Computed values

elementary step AlCl3* → AlCl2* + Cl* over Al/Ir-terminated IrAl(110) with 3.9 Al adatoms per nm², lateral cell area: 1.02 nm² by RPBE//rev-vdW-DF2 (remark: it may split as it lands) → activation barrier relative to the adsorbed reactant 0.68 eV
amorphous phase of CaMgSi<sub>2</sub>O<sub>6</sub>, reaction Ca-O + NH3 → Ca-NH2 + H-O of one molecule with one Ca-O bond, typical site, 2.44 Å Ca–O bond between the attacked Ca (bonded to 5 O) and the leaving O (bonded to 1 Si, 1 Mg and 2 Ca, at 90°, 95° and 123° to the bond) by r2SCAN+rVV10 (remark: barely checked against measurements; a learned potential made the glass; other bonds change too; probably about 0.2 eV too low, to judge by coupled cluster on molecules; the search is unsure in glasses with a metal; a higher saddle may lie on the way) → transition-state energy relative to the gas-phase molecule and pristine glass 2.14 eV, energy barrier relative to the most stable pre-reaction complex at the bond 1.87 eV
a-In–Ga–Zn–O with cation ratio In:Ga:Zn = 3:1:1, H atom (of a hydroxyl; nearest O at 0.987 and 1.75 Å; its O has Zn at 2.09 Å (which has 4 O), In at 2.19 Å (6 O), In at 2.36 Å (6 O)) at interstitial H (charge -1; as a hydroxyl; nearest metals Zn at 2.5 Å, Ga at 2.7 Å, In at 2.7 Å, Zn at 2.7 Å and In at 2.9 Å) by HSE06 on r2SCAN geometries (remark: such values missed their lab check, which had only other elements; a learned potential made the glass; it may ionize in a larger cell; metals trap two of the electrons, and in HSE06 such forms are almost never as stable as charge +1) → ²H quadrupole coupling constant C_Q 0.230 MHz, quadrupolar asymmetry 0.06
α-GaN, complex formed by an Al-for-Ga substitution and a N self-interstitial (Al<sub>Ga</sub>–N<sub>i</sub>), charge 0, C1 symmetry, local vibrational mode: the 4th highest of 6, in a phonon gap by DFT-r2SCAN (remark: its lab check passed, but had no case like this) → wave number within the harmonic approximation 403 1/cm, harmonic vibrational wavenumber after ¹⁴N → ¹⁵N isotopic substitution of one N atom 1.37 Å from the defect's N 398 1/cm
elementary step Si<sub>2</sub>H<sub>6</sub>* → SiH<sub>3</sub>SiH<sub>2</sub>* + H* on Si-covered Ru(10-15) with 5.9 preadsorbed Si atoms per nm², in-plane cell area 1.35 nm² by harmonic transition-state theory on RPBE//rev-vdW-DF2 → reactive sticking coefficient at 300 °C (log10) 0.0
monoclinic Al<sub>7</sub>BN<sub>8</sub> (space group Cm), Ir-for-B substitution (Ir<sub>B</sub>), ordered phase of the alloy by r2SCAN with HSE06 band edges (remark: spin-orbit coupling matters here, and is left out; less sure for a partly filled d or f shell; a charge may not be stable; an unsure finite-size correction; the carriers may be the host's own; the host's gap may be too narrow) → trap level E<sub>t</sub> − E<sub>v</sub> (−3/−4) 4.94 eV, trap depth E<sub>c</sub> − E<sub>t</sub> (−3/−4) 0.14 eV
cubic Al<sub>2</sub>Sc (space group Fd-3m), free-standing [110] nanowire (d = 0.95 nm), 21-atom Al<sub>14</sub>Sc<sub>7</sub> repeat unit by PBEsol on rescaled r2SCAN geometries (remark: not checked against measurements; the density wasn't fully converged) → E − E<sub>bulk</sub> per atom at 0 K 0.751 eV per atom, effective surface energy γ<sub>eff</sub> at 0 K (excess energy per nominal area) 1.60 J/m2
atomic H adsorbed on Al-terminated θ-CuAl2(001) precovered with 16.4 H per nm², 1.83 nm² cell by RPBE//rev-vdW-DF2 (remark: the same calculation in rev-vdW-DF2 missed its lab check on clean surfaces; the surface itself rearranges; may include a further rebuilding of the surface; the clean surface's cell may differ in width) → ΔE<sub>ads</sub> relative to the clean surface (positive = weaker adsorption) 0.11 eV
SiHCl<sub>3</sub>* → SiCl<sub>3</sub>* + H* step on IrSi(011) with Si termination, axes b < a < c, and 5.1 F per nm² preadsorbed, in-plane cell area 1.57 nm² by rev-vdW-DF2 (remark: this method missed its lab check on clean surfaces' barriers; any barrier to entering the layer is left out) → apparent activation energy relative to the gas-phase reactant -0.11 eV
amorphous In-Ga-Zn oxide (In:Ga:Zn = 3:1:2), In atom (bonded to 6 O; 2.61 Å from the defect) at interstitial H (charge -1; as a hydroxyl; nearest metals Ga at 2.4 Å, Ga at 2.5 Å, In at 2.6 Å, In at 2.7 Å and Zn at 3.2 Å) by LAK on r2SCAN geometries (remark: such values missed their lab check, which had only other elements; a learned potential made the glass; it may ionize in a larger cell; metals trap two of the electrons, and in HSE06 such forms are almost never as stable as charge +1) → C_Q (e²qQ/h) of ¹¹⁵In -219 MHz
α-Al<sub>2</sub>O<sub>3</sub> (space group R-3c), complex formed by a Ga-for-Al substitution and interstitial Cu (Ga<sub>Al</sub>–Cu<sub>i</sub>), charge 0, spin 1/2, about C3 symmetry, nucleus: Al with 6 O at 1.87 to 1.95 Å and 1 Cu at 2.28 Å, 4.37 Å from the atom with the most spin by r2SCAN on HSE06 geometries (remark: this charge is never the stable one; the isotropic part lacks core polarization) → ²⁷Al isotropic hyperfine coupling constant 5.92 MHz, b(²⁷Al) = (A<sub>∥</sub> − A<sub>iso</sub>)/2 0.85 MHz
wurtzite ZnO, complex formed by an Ag-for-Zn substitution and an Al-for-Zn substitution (Ag<sub>Zn</sub>–Al<sub>Zn</sub>), charge +1, spin 1/2, about C1 symmetry, nucleus: Al with 4 O at 1.75 to 1.79 Å, part of the defect, 3.46 Å from the atom with the most spin by r2SCAN on HSE06 geometries → quadrupole coupling constant C<sub>Q</sub>(²⁷Al) -3.10 MHz, integrated spin magnetization in the atom's Voronoi volume 0.000 electrons
TiC(100)-supported In_6 cluster (bare support), most stable configuration found, no reaction with the surface by RPBE (remark: the same calculation in r2SCAN+rVV10 missed its lab check; a larger cell may hold a lower, longer shape) → binding energy per atom relative to isolated adatoms (positive = bound) 0.29 eV, E<sub>detach</sub> (one atom to an isolated adatom) 0.37 eV, binding energy per atom relative to free atoms (positive = bound) 1.93 eV, fragmentation energy, N → 4 + 2 atoms, both fragments adsorbed 0.89 eV, fragmentation energy, N → 3 + 3 atoms, both fragments adsorbed 0.96 eV
amorphous ternary oxide containing gallium and zinc in a mole ratio of 5 to 1, Ga atom (neighbours O at 1.83, 1.86 and 2.02 Å; H at 1.95 Å; nearest metal Ga at 2.59 Å; 1.85 Å from the defect) with the most spin in its sphere at an O vacancy holding one H (charge 0; as H on metal; the missing O was bonded to 3 Ga; nearest metals Ga at 1.8 Å, Ga at 1.9 Å, Ga at 2.5 Å, Ga at 3.0 Å and Zn at 3.0 Å) by HSE06 on r2SCAN geometries (remark: a learned potential made the glass; this form is never the stable one in HSE06) → local s spin magnetization inside the PAW sphere 0.083 electrons, p component of the local spin magnetization in the PAW sphere 0.104 electrons, d-projected spin population within the atomic PAW sphere 0.014 electrons
a bilayer of SnSSe (Se-Sn-S from the bottom) on GaSe sliding from AbbA BcA to AbbA CaB stacking, sites lettered from the bottom, anions in capitals, strained to a common lattice by DFT (LDA) (remark: not checked against measurements) → lattice constant 3.702 angstrom, change in the electrostatic potential step (top vacuum minus bottom vacuum) 79.1 mV, switchable 2D polarisation (half the magnitude of the change in vertical dipole per unit area) 0.350 pC/m, sliding barrier out of AbbA BcA stacking 18.74 meV per unit cell, sliding barrier per area (out of AbbA BcA stacking) 1.579 meV/Å², energy barrier for sliding out of AbbA CaB stacking 12.52 meV per unit cell
La-substituted polar orthorhombic ZrO<sub>2</sub> with La on 12.5% of cation sites and 3.12% of the O sites vacant to compensate it, epitaxially strained to the (001) plane of the polar phase at -2% biaxial strain, in its own lowest-energy orientation, single Zr<sub>28</sub>La<sub>4</sub>O<sub>62</sub> SQS by DFT-r2SCAN (remark: not checked against measurements; the best-oriented polar phase is strongly distorted) → theoretical E<sub>g</sub> (counting any defect levels) 4.15 eV